Simulation summary

| Crystal | Case | Method | Remark | Segregation energy of beryllium relative to the middle of the film, negative if favourable [eV per Be] |
|---|---|---|---|---|
| a free-standing (10-10) film of 6 cation layers cut from wurtzite (P63mc) ZnO | 2×1 cell, bare, doped with 1 Be for Zn per 34 Å² cell, dopants in the second cation layer | one-shot HSE06 on r²SCAN+rVV10 orbitals and geometries | the same calculation in r2SCAN+rVV10 missed its lab check | -0.072 |
| substrate-free Hf<sub>0.5</sub>Zr<sub>0.5</sub>O<sub>2</sub> film 6 cation layers thick, cut parallel to the (001) plane of the monoclinic P21/c crystal | 2×1 lateral cell, Hf and Zr alternating plane by plane, bare surfaces, 1 Be on Hf sites and 1 O vacancy per 53 Å² cell, dopants in the second cation layer in from the face with the lower vacuum level before doping | PBEsol on r²SCAN+rVV10 geometries | the same calculation in r2SCAN+rVV10 missed its lab check | -0.824 |